## L12 TiPt3 in Pm-3m
r²SCAN results
pressure shift rate of the highest-frequency vibrational mode: 2.1 cm-1/GPa
−∂ln ν/∂ln V for the topmost phonon mode: 3.10
minimum Grüneisen coefficient of vibrational modes with wavenumbers of at least 50 cm-1: 3.1
K0: 258 GPa

## KSmP2S6 in P21, at 300 K
r²SCAN results
κ-weighted median phonon group velocity for transport along the most conductive direction: 1.9 km/s
median phonon lifetime (heat-carrying modes, κ_max direction): 12 ps

## BaCa(SO4)2 in P-3m1, electron transport
r2SCAN+SOC results
Seebeck coefficient S at T = 900 K and doping concentration 1e+18 cm⁻³: -587 μV K⁻¹
Seebeck coefficient S at T = 900 K and doping concentration 1e+19 cm⁻³: -389 μV K⁻¹
Seebeck coefficient S at T = 900 K and doping concentration 1e+20 cm⁻³: -200 μV K⁻¹
Seebeck coefficient S at T = 900 K and doping concentration 1e+21 cm⁻³: -58 μV K⁻¹

## CaZrGe2O7 in C2
r²SCAN results
clamped-ion dielectric permittivity ε(∞): 3.42
ionic dielectric constant: 11.6
refr. index: 1.85
birefringence magnitude: 0.033
normal-incidence reflectivity from ε∞: 0.089
electronic polarizability αe: 15.7 Å³ per formula unit